First-principles data

Crystal, System, Method, Remark, "Binding energy with respect to atomic F (positive = exothermic binding), q = -1 → -1 [eV]", "Eb(F) at EF = EC of a-InGaZnO4 (vs. free F atom, Eb > 0 means bound) [eV]"
N substituting for O together with added F near the amorphous SiO2/amorphous InGaZnO4 interface (structural model 2), distance from interface 1 into the amorphous InGaZnO4: 6.4 Å, HISS, one site in one model; its depth differs with its charge; not checked against measurements, 2.33, 4.39